## Cr2 Ge1 Mo1 (space group Ama2), under 6 GPa pressure
PBEsol results
volume: 12 Å³/atom

## Ge3 V1 W4 (space group I4/mcm)
r2SCAN results
volume: 15 Å³/atom